First-principles data

We ran r2SCAN+U on potassium chromium trifluoride (space group Fmmm, No. 69) and found that its magnetic moment per atom is 0.00 μB per atom.